First-principles data

hybrid DFT (HSE06) gives NpAm(PO4)2 (space group No. 2) a computed energy band gap of 1.1 eV.

r2SCAN+U predicts that CoCmO3 (space group No. 167) has an electric field gradient Vzz at Co of -2.49 ×10²¹ V/m², an EFG asymmetry (Co) of 0.00, a size of the Co NMR quadrupolar coupling CQ of 25.3 MHz, a highest Co NQR frequency of 5.42 MHz, an electric field gradient Vzz at O of 9.16 ×10²¹ V/m² and an EFG asymmetry (O) of 0.02.